First-principles data

Compound, System, Functional, Remark, Energy relative to the polar o-phase (Pca2_1) film [meV per formula unit]
"Hf0.5Zr0.5O2 with the monoclinic P21/c structure, Sr acceptors on 6.25% of the cation sublattice, O-site vacancies (3.12%) providing charge compensation", "epitaxially strained to the (001) plane of the polar phase at -2% biaxial strain, in its own lowest-energy orientation, single Hf15Zr15Sr2O62 SQS", LDA, not checked against measurements, -6.9
"Ti-substituted Pbca HfO2 (antipolar orthorhombic), Ti/(all cations) = 6.25%", "epitaxially strained to the (001) plane of the polar phase at +1% biaxial strain, in its own lowest-energy orientation, single Hf30Ti2O64 SQS", r2SCAN, not checked against measurements, -10.6